DFT results

PBEsol predicts that the molybdenum aluminum carbide Mo<sub>2</sub>Al<sub>2</sub>C (P6<sub>3</sub>/mmc, No. 194) has an elastic constant C33 of 373.5 GPa, an elastic constant C44 of 29.20 GPa, a Poisson's ratio (Hill average) of 0.327, a longitudinal speed of sound in a polycrystal of 6.249 km/s, a transverse speed of sound in a polycrystal of 3.166 km/s and an elastic Debye temperature of 435.4 K.